| compound | space group | system | functional | electron affinity (EA) [eV] |
|---|---|---|---|---|
| In2Ga3As2Sb3(100) surface | #44 | slab thickness = 8.6 Å | HISS | 3.93 |